Simulation summary

Crystal & Case & Method & Remark & Result \\
\hline
Cu_6 on Si(111) terminated with 1 ML CH$_3$, counted as one CH$_3$ per top Si atom & lowest-energy isomer identified, without surface reaction & PBEsol & the same calculation in r2SCAN+rVV10 missed its lab check; an atom lies within the surface; includes the cost of raising sunken adatoms to the surface & binding energy per atom against isolated adatoms (positive if bound) -0.34 eV \\
Au_2 on NH-terminated TiN(111), NH filling every site of the next N layer & lowest-energy isomer identified, without surface reaction & PBEsol & the same calculation in r2SCAN+rVV10 missed its lab check; an idealized termination & binding energy per atom against isolated adatoms (positive if bound) 0.33 eV; energy to detach one atom as an isolated adatom 0.67 eV; energy per atom relative to the bulk metal 1.67 eV; binding energy per atom against free atoms (positive if bound) 2.06 eV \\